wolframite-type scandium niobate (P2/c), As_i by r2SCAN meta-GGA -> change in total magnetic moment of the cell on adding one As atom 1 μB
ZrNbC2 (R-3m), interstitial As by r2SCAN meta-GGA -> change in total magnetic moment of the cell on adding one As atom 0.00 μB